1. MnPd2Pt [P4/mmm]: DFT (r2SCAN) formation energy from the elements -0.42 eV/atom
2. Rb2TlCd2Br7 [I4/mmm, #139]: r2SCAN+rVV10 shifted to the HSE06 gap long-wavelength limit of the optical refractive index n_∞ 1.90, ion-clamped dielectric constant 3.60, n at 589 nm 1.96, long-wavelength birefringence 0.002, birefringence at a wavelength of 589 nm 0.001, Abbe number 19
3. K3Sc2NpS6 [C2/m, #12]: DFT (r2SCAN) n-type DOS effective mass 1.4 m0, effective conduction band density of states (300 K) 4.2e+19 per cm³, CB1–CB2 separation within the CBM spin channel 0.04 eV, effective hole mass 15 m0, hole DOS mass m_dh 10 m0, effective density of states for holes at T = 300 K 8e+20 per cm³
4. MnBr2·4H2O [P2_1/c, #14]: hybrid DFT (HSE06) calculated band-gap energy 4.96 eV
5. Sc4SnSbTe2 [P2/m, #10]: r2SCAN+rVV10 Sc 3d contribution to N(E_F) in states per eV per Sc atom 0.49, Sn 5s contribution to N(E_F) in states per eV per Sn atom 0.002, Sn 5p contribution to N(E_F) in states per eV per Sn atom 0.084, Sb 5s contribution to N(E_F) in states per eV per Sb atom 0.002, Sb 5p contribution to N(E_F) in states per eV per Sb atom 0.056, Te 5s contribution to N(E_F) in states per eV per Te atom 0.002
6. Hf2Cu2Zn [P4/mbm, #127]: DFT (r2SCAN) width of the hyperbolic region 0.00 eV, mean interband ε″ (800–2500 nm) 32
7. TlAg2AlF6 [R-3]: r2SCAN + spin-orbit coupling magnitude of the valence-band spin splitting 0.00 meV, VB spin-splitting coefficient α 0.00 eV Å, energy separation of the spin-split conduction bands 0.00 meV, conduction-band spin-splitting coefficient α 0.00 eV Å
8. K2CuSb [Cmcm, #63]: r2SCAN+rVV10 antimony 5p occupation number per atom 4.6, mean energy of the filled antimony 5p states measured from the valence band edge -1.38 eV
9. Ca3Pd2Sb3 [Cmcm, #63]: DFT (r2SCAN) formation energy from the elements -1.02 eV/atom
10. Rb2TlErF6 [P2_1/c, #14]: DFT (r2SCAN) b-axis hole effective mass 1.7 m0, hole effective mass at 4° from the a axis 1.8 m0, m* of holes at 4° from the normal to (001) 2.0 m0
11. ScHfAu [C2/m, #12]: DFT (r2SCAN) volume-normalized absorption cross section of a small nanosphere in water (400–700 nm) 18 μm²/μm³, volume-normalized absorption cross section of a small nanosphere in water (700–1350 nm) 6.1 μm²/μm³
12. MnRh2Ir8 [C2/m, #12]: DFT (r2SCAN) volume magnetization μ_0M 0.16 T, degree of spin polarisation at the Fermi energy 4 %
13. K3RaBr4 [P6_3/mmc, #194]: r2SCAN+rVV10 minimum K–Br interatomic distance 3.26 Å, minimum Ra–Br interatomic distance 3.52 Å
14. AuHf4N3 [P6_3/mmc, #194]: DFT (r2SCAN) volume per atom 13.7 Å3/atom
15. CsGdZnSe3 [Cmcm, #63]: r2SCAN+rVV10 shifted to the HSE06 gap refractive index along the a axis at 589 nm 2.49, index of refraction along b at a wavelength of 589 nm 2.34, real part of the refractive index for E ∥ c at 589 nm 2.50
16. chalcopyrite Ga2AsP [I-42d]: r2SCAN shifted to the HSE06 gap refractive index for 589 nm light polarised normal to the c axis 3.56, real part of the refractive index for E ∥ c at 589 nm 3.55